First-principles data

With HSE06 hybrid DFT, we obtain for Nb-site Sc (ScNb) in NbS (space group #156) (sublattice concentration 1/18) (remark: doubtful: the cell isn't fully relaxed) a substitution energy of -2.05 eV. Calculations on As-site Se (SeAs) (next to 2 Ga and 2 In) in InGa3PAs3 (space group #1) (sublattice concentration 1/12) with HSE06 hybrid DFT (remark: doubtful: it includes the strain energy of another functional's geometry) yield a substitution energy of 0.58 eV. With SevenNet-0 (machine-learned potential), we obtain for vanadium-site Cr (Cr_V) (site 2 of 2) in Ta2WV3C6 (space group #2) (sublattice concentration 1/6) a substitution energy of 1.31 eV. With GGA-PBEsol, we obtain for Li substituting for V in scheelite-type YVO4 (space group I41/a) (1 in 8) a substitution energy of 10.76 eV. Calculations on Nb-site Lu (LuNb) in WC-type NbN (space group #187) (sublattice concentration 1/18) with HSE06 hybrid DFT (remark: doubtful: it includes the strain energy of another functional's geometry) yield a substitution energy of 1.53 eV. Calculations on Pd-site Pt (PtPd) (8-fold site) in MgY2Pd3Al4 (space group #115) (sublattice concentration 1/12) with GGA-PBEsol yield a substitution energy of -0.58 eV. Calculations on Sr-site Rb (RbSr) in Sr-åkermanite (Sr2MgSi2O7) (sublattice concentration 1/8) with GGA-PBEsol yield a substitution energy of 5.40 eV. Calculations on In-site Sn (SnIn) (site 2 of 2) in Sc12ZrIn3 (space group #123) (sublattice concentration 1/6) with DFT-LDA (remark: doubtful: it includes the strain energy of another functional's geometry) yield a substitution energy of -0.56 eV. Calculations on In-site Sn (SnIn) in Ag5ZnIn (space group #123) (sublattice concentration 1/4) with r2SCAN meta-GGA yield a substitution energy of 0.31 eV. With r2SCAN+D3(BJ), we obtain for P substituting for Cu in chalcopyrite CuAlSe2 (space group I-42d) (1 in 10) (remark: doubtful: it includes the strain energy of another functional's geometry) a substitution energy of 3.00 eV. With BEEF-vdW, we obtain for Sn-site Pd (PdSn) in NiAs-type SnCu (space group #194) (sublattice concentration 1/16) a substitution energy of 0.31 eV. Calculations on Sb-site Rh (RhSb) in Cu3SbSe4 (space group #121) (sublattice concentration 1/4) with r2SCAN meta-GGA yield a substitution energy of 0.16 eV. With GGA-PBEsol, we obtain for Te-site Cl (ClTe) in In4BiTe2 (space group #141) (sublattice concentration 1/8) a substitution energy of -0.69 eV. With HSE06 hybrid DFT, we obtain for Pt substituting for Ge in alpha-PbO2-type GeO2 (space group Pbcn) (1 in 16) a substitution energy of 3.67 eV. With vdW-DF2, we obtain for N-site Se (SeN) in MoN2 (space group #187) (sublattice concentration 1/36) a substitution energy of 4.84 eV. With WC, we obtain for Cu-site Cd (CdCu) in CaCu2O4 (space group #53) (sublattice concentration 1/8) (remark: doubtful: it includes the strain energy of another functional's geometry) a substitution energy of 0.38 eV. Calculations on Te-site P (PTe) (site 5 of 6) in MgCd2Te3 (space group #156) (sublattice concentration 1/18) with r2SCAN meta-GGA yield a substitution energy of 2.06 eV. With r2SCAN meta-GGA, we obtain for O-site F (F_O) (site 2 of 3) in kagome-staircase Ni3V2O8 (sublattice concentration 1/16) (remark: doubtful) a substitution energy of -0.20 eV. Calculations on Al-site Zn (ZnAl) in Y2Cu4AlGe3 (space group #115) (sublattice concentration 1/4) with MACE-MPA-0 (machine-learned potential) yield a substitution energy of 0.36 eV. With DFT-LDA, we obtain for Ge substituting for In (site 2 of 3) in In3PAs2 (space group P21) (1 in 12) (remark: doubtful: it includes the strain energy of another functional's geometry) a substitution energy of 1.06 eV. With r2SCAN meta-GGA, we obtain for Bi-site S (SBi) (4-fold site) in IrBi3O7 (space group #63) (sublattice concentration 1/12) (remark: doubtful: the cell's symmetry or starting geometry may have kept it from a lower structure) a substitution energy of 4.21 eV. With vdW-DF-C09, we obtain for Te-site Cl (ClTe) (site 1 of 4) in Cd5Hg3Se4Te4 (space group #6) (sublattice concentration 1/8) (remark: doubtful: it includes the strain energy of another functional's geometry) a substitution energy of -0.43 eV. With r2SCAN meta-GGA, we obtain for Nb-site vanadium in LaNb2Al4 (space group #139) (sublattice concentration 1/8) a substitution energy of 0.47 eV. With r2SCAN+D3(BJ), we obtain for S-site Te (TeS) in GaS (space group #166) (sublattice concentration 1/26) a substitution energy of 1.14 eV.